Calculated properties

crystal, symmetry, system, theory, E_vac − E_F [eV]
rhombohedral Mg3Ag4In, "R-3m, no. 166", (0001) surface, r²SCAN, 4.31
LiMgPtAl, F-43m, (210) surface, GGA-PBEsol, 3.34
monoclinic Ti3VMo, "P2_1/m, no. 11", (112) surface, r²SCAN, 4.28
hexagonal LuNiP, "P6_3/mmc, no. 194", "(10-14) surface, no spin", r²SCAN, 3.78